Simulation summary

r²SCAN predicts that Pt$_{4}$Cu (I4/m, #87) has a stiffness coefficient c$_{11}$ of 315 GPa, a stiffness coefficient c$_{12}$ of 202 GPa, a stiffness coefficient c$_{13}$ of 230 GPa, a stiffness coefficient c$_{33}$ of 297 GPa, a stiffness coefficient c$_{44}$ of 89.7 GPa and a stiffness coefficient c$_{66}$ of 70.9 GPa.